Simulation summary

With r2SCAN, we obtain for PbY2Br2 in #166 a non-SOC r2SCAN band gap of 0.16 eV.

With r2SCAN, we obtain for KTl2F7 in #65 a non-SOC r2SCAN band gap of 2.74 eV.

Calculations on AgBi2VO6 in R3 with r2SCAN yield a non-SOC r2SCAN band gap of 1.74 eV.

Calculations on Ca3BiI3 in Pm-3m with r2SCAN yield a non-SOC r2SCAN band gap of 1.59 eV.

Calculations on C7H5Br2O2Re in #11 with r2SCAN yield a non-SOC r2SCAN band gap of 1.83 eV.

With r2SCAN, we obtain for Cs6ZnCl8 in #148 a non-SOC r2SCAN band gap of 5.05 eV.

Calculations on NbRhGe in #216 with r2SCAN yield a non-SOC r2SCAN band gap of 0.89 eV.

Calculations on Ba2ZnP2 in #72 with r2SCAN yield a non-SOC r2SCAN band gap of 0.88 eV.

Calculations on CeSe2Cl2 in C2/m with r2SCAN yield a non-SOC r2SCAN band gap of 0.46 eV.

With r2SCAN, we obtain for K2HfTeO6 in Fm-3m a non-SOC r2SCAN band gap of 3.23 eV.

Calculations on HgCdGeSe4 in I-4 with r2SCAN yield a non-SOC r2SCAN band gap of 1.15 eV.

With r2SCAN, we obtain for BaLa2PtO5 in #127 a non-SOC r2SCAN band gap of 2.71 eV.

Calculations on GeH2I2 in #12 with r2SCAN yield a non-SOC r2SCAN band gap of 2.40 eV.

With r2SCAN, we obtain for Ba3YSb3 in C2/c a non-SOC r2SCAN band gap of 0.56 eV.

With r2SCAN, we obtain for MgCdIn4S8 in #160 a non-SOC r2SCAN band gap of 1.25 eV.

Calculations on Sr4GeTe5 in #79 with r2SCAN yield a non-SOC r2SCAN band gap of 2.21 eV.

Calculations on LaBiO3 in P21/c with r2SCAN yield a non-SOC r2SCAN band gap of 2.35 eV.

With r2SCAN, we obtain for CsK2ScCl6 in #146 a non-SOC r2SCAN band gap of 4.66 eV.

Calculations on MgPtSc2O6 in #148 with r2SCAN yield a non-SOC r2SCAN band gap of 2.64 eV.

Calculations on ScPaTi2O8 in #82 with r2SCAN yield a non-SOC r2SCAN band gap of 3.29 eV.

As measured, ZnF2 (P42/mnm) has a band gap of 7.0 eV. With r2SCAN, we obtain for zinc fluoride (ZnF2) in #64 a non-SOC r2SCAN band gap of 4.70 eV.

Calculations on Al5As2PSe3 in #25 with r2SCAN yield a non-SOC r2SCAN band gap of 1.52 eV.

With r2SCAN, we obtain for LuAg3Cl6 in #148 a non-SOC r2SCAN band gap of 3.37 eV.

With r2SCAN, we obtain for magnesium perchlorate (Mg(ClO4)2) in #14 a non-SOC r2SCAN band gap of 6.55 eV.